Task: estimate the r2SCAN result for a Ti-for-In substitution in rhombohedral ordered Sc0.5In0.5N (R-3m, rhombohedral) (biaxial ε_∥ = +1.6% in (0001) ({111} in cubic indices), 7.69% Ti).
Answer: computed widest band gap in the vicinity of the Fermi level 1.698 eV and computed ε(lowest unoccupied) − ε(highest occupied) 0.000 eV

Q: What does PBEsol give for the neutral Hg vacancy in tetragonal HgZnSiSe4 (I-4, tetragonal) (35-atom supercell) (remark: doubtful: the moment doesn't fit the electron count, so bands are partly filled on this k-mesh)?
A: The computed widest band gap in the vicinity of the Fermi level is 1.040 eV and the computed ε(lowest unoccupied) − ε(highest occupied) is 0.000 eV.

Task: estimate the HSE06 result for a neutral S interstitial in Hf2S3Se (P3m1) (24-atom cell).
Answer: computed widest band gap in the vicinity of the Fermi level 1.436 eV and computed ε(lowest unoccupied) − ε(highest occupied) 1.436 eV

Task: estimate the HSE06@PBE result for rhombohedral ordered Sn0.2Si0.8C (R3m, rhombohedral).
Answer: computed widest band gap in the vicinity of the Fermi level 1.665 eV and computed ε(lowest unoccupied) − ε(highest occupied) 1.665 eV